orthorhombic LaAuOS (Cmme) by evGW0@PBEsol -> calculated smallest valence-to-conduction band gap at the same k-point 1.493 eV
cubic NaCaTlSi (F4̄3m) by HSE -> calculated smallest valence-to-conduction band gap at the same k-point 0.372 eV
monoclinic Na₅AgAs₂S₈ (Pm), -0.75% uniaxial strain along [010] by mBEEF -> calculated smallest valence-to-conduction band gap at the same k-point 2.233 eV
trigonal K₂SrO₂ (P3̄m1) by HSE -> calculated smallest valence-to-conduction band gap at the same k-point 0.942 eV
trigonal In₃Ga₃P₂As₄ (P3m1) by HSE -> calculated smallest valence-to-conduction band gap at the same k-point 0.860 eV
monoclinic MgTe₂O₅ (C2/c) by r2SCANh -> calculated smallest valence-to-conduction band gap at the same k-point 3.777 eV
trigonal CsCdCoH₆ (P312), at 3 GPa by optB86b-vdW -> calculated smallest valence-to-conduction band gap at the same k-point 1.811 eV
triclinic NaSO₄ (P1̄) by PBEsol+D3 -> calculated smallest valence-to-conduction band gap at the same k-point 4.121 eV
hexagonal ordered Ga₀.₅Al₀.₅Se (P6̄m2) by HSE06+D3 -> calculated smallest valence-to-conduction band gap at the same k-point 2.396 eV, Hill shear modulus 15.27 GPa, Hill Young's modulus EH 38.20 GPa, elastic stiffness constant C11 98.57 GPa, elastic stiffness constant C12 25.14 GPa, elastic stiffness constant C13 6.12 GPa
rhombohedral SrAl₂ZrO₆ (R32), on the lattice of BaAl2ZrO6 by QSGW -> calculated smallest valence-to-conduction band gap at the same k-point 6.360 eV
monoclinic C₅H₅FBrN (P2₁/m) by rVV10 -> calculated smallest valence-to-conduction band gap at the same k-point 2.284 eV
monoclinic SrTi₃O₇ (P2₁/m), +2% uniaxial strain along [100], other dimensions held by evGW0@r2SCAN -> calculated smallest valence-to-conduction band gap at the same k-point 5.213 eV
trigonal Hg₃Se₂Te (P31m) by revM06 (remark: doubtful: the run may have ended in a false, metastable or unconverged electronic or spin state) -> calculated smallest valence-to-conduction band gap at the same k-point 0.701 eV
C14H24Si2 (C2/m) by PBEsol0 -> calculated smallest valence-to-conduction band gap at the same k-point 6.494 eV
triclinic C₈H₇ClO₂Ru (P1̄) by r2SCAN+D3(BJ) (remark: doubtful: the cell isn't fully relaxed) -> calculated smallest valence-to-conduction band gap at the same k-point 2.979 eV
cubic Mg₆TiSe₈ (Fm3̄m) by TM -> calculated smallest valence-to-conduction band gap at the same k-point 1.074 eV